r2SCAN+rVV10 predicts that Mn substituting for Ir (site 1 of 3) in La2TiIr4Ge3 (C222) (1 in 12) has a density of states N(E) averaged over approximately EF ± 0.4 eV of 0.660 states/eV per atom, a spin polarization near the Fermi level of -2.42 %, a total spin magnetic moment of the cell of 2.757 μ_B and a maximum site-projected spin moment of 3.412 μ_B.
DFT-PBEsol predicts that C substituting for Se (6-fold site) in Ti3Se4 (P63/m) (1 in 16) (remark: doubtful: the average over energy may be far from the value at the Fermi level itself, and can even change the other way) has a density of states N(E) averaged over approximately EF ± 0.4 eV of 0.592 states/eV per atom.
r2SCAN+rVV10 gives SrNiSnPb2 (I4mm) a density of states N(E) averaged over approximately EF ± 0.4 eV of 0.384 states/eV per atom.
vdW-DF3-opt2 predicts that bismuth replacing scandium (BiSc) (4-fold site) in Sc5Co2Te (Fmmm) (1 out of 20) has a density of states N(E) averaged over approximately EF ± 0.4 eV of 0.993 states/eV per atom.
r2SCAN+D3(BJ) predicts that a neutral Se vacancy (site 5 of 5) in Hf2Zr2Se5Te3 (P3m1) (36-atom cell) has a density of states N(E) averaged over approximately EF ± 0.4 eV of 0.333 states/eV per atom.
DFT-PBEsol gives tin replacing gallium (SnGa) in Sc3RuGa2Al3 (P31m) (1 out of 6) a density of states N(E) averaged over approximately EF ± 0.4 eV of 0.510 states/eV per atom.
DFT-PBEsol gives sodium replacing bismuth (NaBi) in anti-ThCr2Si2-type La2BiO2 (1 out of 5) a density of states N(E) averaged over approximately EF ± 0.4 eV of 0.187 states/eV per atom.
DFT-r2SCAN predicts that a neutral vacancy on the scandium sublattice (VSc) in Sc3Hf5N8 (R-3m) (supercell size: 32 atoms) has a density of states N(E) averaged over approximately EF ± 0.4 eV of 0.197 states/eV per atom.
r2SCAN+D3(BJ)+SOC gives Hf3MoC2Si2 (P3m1) a density of states N(E) averaged over approximately EF ± 0.4 eV of 0.287 states/eV per atom.
HISS predicts that rhenium replacing vanadium (Re_V) in Cr3Si-type V3Ge (1 out of 24) has a density of states N(E) averaged over approximately EF ± 0.4 eV of 0.664 states/eV per atom.
HSE03 gives a neutral vacancy on the tantalum sublattice (VTa) in HfTa2C2 (Immm) (supercell size: 35 atoms) a density of states N(E) averaged over approximately EF ± 0.4 eV of 0.293 states/eV per atom.
r2SCAN+rVV10 predicts that a neutral vacancy on the niobium sublattice (VNb) (site 1 of 2) in TiNb2WAl12 (Cmm2) (supercell size: 48 atoms) has a density of states N(E) averaged over approximately EF ± 0.4 eV of 0.239 states/eV per atom.
DFT-HSE06 predicts that hafnium replacing tantalum (HfTa) in TaIrSi (Pnma) (1 out of 8) has a density of states N(E) averaged over approximately EF ± 0.4 eV of 0.223 states/eV per atom.
DFT-r2SCAN gives Ti2Si2MoC5 (P3m1) a density of states N(E) averaged over approximately EF ± 0.4 eV of 0.309 states/eV per atom.
DFT (LDA) gives chlorine replacing oxygen (ClO) (next to 4 Ga) in CuGa5O8 (F-43m) (1 out of 16) a density of states N(E) averaged over approximately EF ± 0.4 eV of 0.128 states/eV per atom, a total spin magnetic moment of the cell of 0.001 μ_B and a maximum site-projected spin moment of 0.000 μ_B.
BEEF-vdW predicts that YScAu2Ge2 (P3m1) (remark: doubtful: the average over energy may be far from the value at the Fermi level itself, and can even change the other way) has a density of states N(E) averaged over approximately EF ± 0.4 eV of 0.405 states/eV per atom.
DFT-PBEsol gives a neutral vacancy on the silver sublattice (VAg) (site 1 of 3) in MgPd6Ag5 (C2/m) (supercell size: 36 atoms) a density of states N(E) averaged over approximately EF ± 0.4 eV of 0.532 states/eV per atom.
DFT (LDA) gives CuGa4AlO8 (F-43m) a density of states N(E) averaged over approximately EF ± 0.4 eV of 0.480 states/eV per atom.
DFT-r2SCAN predicts that TaAlCu4 (F-43m) has a density of states N(E) averaged over approximately EF ± 0.4 eV of 0.684 states/eV per atom.
SCAN gives LaTiSnO6 (I-4) a density of states N(E) averaged over approximately EF ± 0.4 eV of 0.663 states/eV per atom.
MS-PBEl predicts that silicon replacing phosphorus (SiP) in CaAg4P2 (Cmmm) (doped with 8.33% silicon) has a density of states N(E) averaged over approximately EF ± 0.4 eV of 0.241 states/eV per atom.
vdW-DF predicts that fluorine replacing oxygen (FO) in CuRh2O4 (Fd-3m) (1 out of 16) (remark: doubtful: the cells may differ in a second way, such as a distortion that only some of them made, so their differences needn't come from the stated change) has a density of states N(E) averaged over approximately EF ± 0.4 eV of 0.750 states/eV per atom and a spin polarization near the Fermi level of -9.49 %.
DFT (LDA) gives a neutral Co vacancy in CoS2 (Pa-3) (24-atom cell) a density of states N(E) averaged over approximately EF ± 0.4 eV of 0.497 states/eV per atom, a spin polarization near the Fermi level of 35.92 %, a total spin magnetic moment of the cell of 4.847 μ_B and a maximum site-projected spin moment of 0.656 μ_B.
MGGAC gives a neutral hydrogen interstitial defect (H_i) in HfTi3C2 (P63/mmc) (supercell size: 48 atoms) a density of states N(E) averaged over approximately EF ± 0.4 eV of 0.548 states/eV per atom.